Computed values

Q: What does PBEsol give for K₃MgZn₂As₃O₁₂ [C2]?
A: The ΔH_mix relative to KMgAsO₄ (I4̄) and KZnAsO₄ (I4̄) is -0.042 meV atom⁻¹.